First-principles data

formula & space group & case & method & result & observed \\
\hline
pyrite-type ZnSe2 & Pa-3 & - & GGA-PBEsol & total magnetic moment per atom 0.00 Bohr magnetons per atom & - \\
wurtzite GaN & - & - & HSE06 (on a learned potential's structures, which DFT didn't relax again where its forces were small, with any size correction from that potential's own relaxations, and in HSE06's lattice) & HSE06-calculated migration energy E$_{m}$ of Cu_i along the easiest route 0.757 eV & - \\
Bi$_{2}$O$_{12}$S$_{3}$ & C2/c, #15 & - & r²SCAN & density 4.83 g/cm3; formation energy with respect to competing phases -38 meV per atom; atomisation energy per atom 4.26 eV per atom & Bi2O12S3 (phase not stated): density 5.08 g/cm³ \\
La$_{2}$O$_{7}$Sc$_{2}$Sr (001) surface & I4/mmm, #139 & - & r²SCAN & E$_{surf}$ 1.04 J/m² & - \\
Ga$_{10}$O$_{19}$Si$_{2}$ & Pm, #6 & - & r²SCAN & cell volume per atom 12.3 Å^3/atom & - \\
As$_{2}$GaNi$_{8}$ (110) surface & Immm, #71 & nonmagnetic calculation & GGA-PBEsol & E$_{vac}$ − E$_{F}$ 4.56 eV & - \\
HfN$_{4}$Y$_{4}$ & R$\bar{3}$m, #166 & - & r²SCAN & total magnetic moment per atom 0.00 Bohr magnetons per atom & - \\
Be$_{2}$GeN$_{4}$Si & I$\bar{4}$, #82 & - & r²SCAN & density 4.13 g/cm3; formation energy with respect to competing phases 7 meV per atom; atomisation energy per atom 5.47 eV per atom & - \\
AlCdInO$_{4}$ & Imma, #74 & - & r²SCAN & shear elastic modulus 62 GPa; elastic modulus 165 GPa & - \\
GeMg$_{2}$N$_{4}$Sn & Pc, #7 & - & a calculation of effective masses (r2SCAN on HSE06's structure, without spin-orbit coupling) & abs(E$_{c}$↑ − E$_{c}$↓) 0.00 eV; energy separation to the next conduction band at the CBM 2.40 eV; minimum splitting between the top two valence bands near the VBM 0.03 eV; minimum eigenvalue of the hole effective-mass tensor 0.49 m₀; largest principal effective mass of holes 3.26 m₀; depth of the highest opposite-spin valence state below the valence band maximum 0.00 eV & - \\
Cu$_{2}$In$_{2}$SSe$_{3}$ & C2, #5 & - & r2SCAN+rVV10 & shear elastic modulus 24 GPa; elastic modulus 64 GPa & - \\
HfO$_{6}$Sn$_{2}$ & Pbcn, #60 & - & r²SCAN & bulk modulus B$_{0}$ 199 GPa & - \\